low-density amorphous structure of InGaZnO4 at 5.24 grams per cubic centimetre, O atom (bonded to 2 Ga and 1 Zn; 3.71 Å from the defect) at an O vacancy holding one H (charge +1; as H on metal; the missing O was bonded to 1 In, 2 Ga and 1 Zn; nearest metals Ga at 2.0 Å, Ga at 2.0 Å, Zn at 2.1 Å, In at 2.4 Å and Zn at 3.7 Å) | HSE06 on r²SCAN geometries (remark: such values missed their lab check; a learned potential made the glass; the structure isn't a minimum in HSE06) | ¹⁷O quadrupole coupling C_Q (eQV_zz/h): 4.20 MHz